{"formula": "RuNi6Al", "sg": "#123", "case": "+1.6% [110] uniaxial strain", "xc": "SevenNet-0 (machine-learned potential)", "E_strain [meV per atom]": 1.150, "uniaxial stress (+ tensile, − compressive) [GPa]": 2.074}
{"formula": "Mo4Cr4CN7", "sg": "#156", "case": "biaxially strained by +1.6% in the (0001) plane", "xc": "PET-MAD-S 1.6 (machine-learned potential)", "E_strain [meV per atom]": 9.653, "average in-plane stress (tensile positive) [GPa]": 10.79}
{"formula": "NbMoPt4Si6", "sg": "#6", "case": "-1.5% axial strain along [010] at fixed cross-section", "xc": "MACE-MPA-0 (machine-learned potential)", "E_strain [meV per atom]": 2.798, "uniaxial stress (+ tensile, − compressive) [GPa]": -4.060}
{"formula": "GeSi5N8", "sg": "#82", "case": "biaxially strained by +1.6% in the (001) plane", "xc": "SevenNet-l3i5 (machine-learned potential)", "E_strain [meV per atom]": 5.589, "average in-plane stress (tensile positive) [GPa]": 5.534}
{"formula": "Li2MgZrO4", "sg": "I-4m2", "case": "+1.6% uniaxial strain along [001]", "xc": "optB86b-vdW", "E_strain [meV per atom]": 0.557, "uniaxial stress (+ tensile, − compressive) [GPa]": 1.510}
{"formula": "In2Al2N3As", "sg": "#6", "case": "[100], [010] shear strain component = +1.12%", "xc": "PET-MAD-S 1.6 (machine-learned potential)", "E_strain [meV per atom]": 0.329, "shear stress τ [GPa]": 0.597}
{"formula": "PdNi3Si4", "sg": "#6", "case": "biaxially strained by +1.5% in the (001) plane", "xc": "PET-OMat-S (machine-learned potential)", "E_strain [meV per atom]": 3.947, "average in-plane stress (tensile positive) [GPa]": 3.221}
{"formula": "Ga2AlBAs4", "sg": "#6", "case": "-1.5% [100] uniaxial strain", "xc": "MACE-MPA-0 (machine-learned potential)", "E_strain [meV per atom]": 1.044, "uniaxial stress (+ tensile, − compressive) [GPa]": -1.040}